Simulation summary

Al(Mo) in alpha-MoTe2 was studied in DFT-HSE06, where its shortest Al–Te bond length, q = +1 equals 2.65 Å, its off-centre displacement of the Al atom at charge +1 equals 0.95 Å, its shortest Al–Te bond length, q = 0 equals 2.67 Å, its off-centre displacement of the Al atom at charge 0 equals 0.36 Å, its shortest Al–Te bond length, q = -1 equals 2.73 Å and its off-centre displacement of the Al atom at charge -1 equals 0.07 Å.